crystal	space group	case	method	remark	result
Cr3Fe3Ni2C2	P-4m2	+1.6% uniaxial strain along [110], other dimensions held	DFT (PBEsol)	doubtful	average nearest-neighbor distance ⟨dNN⟩ 2.018 Å; minimum first-shell coordination distance d_min of Ni 2.598 Å; longest Ni–neighbour distance in the first coordination sphere 2.700 Å
Zr3V9Ge10	Cm	-	DFT (PBE)	-	lattice parameter along the a axis 18.44 Å; b lattice parameter 5.125 Å; c-axis lattice parameter 7.856 Å; conventional unit cell angle β 115.1 °
HfMoSe2Te2	-	2D sheet	DFT (PBE)	doubtful	magnetic moment per atom 0.1 μ_B/atom
W2MoS3Se3	Cm	-0.8% biaxial strain parallel to (001)	PBE+D3(BJ)	-	longest Se–neighbour distance in the first coordination sphere 2.537 Å; relative change in the (001) interplanar spacing 0.221 %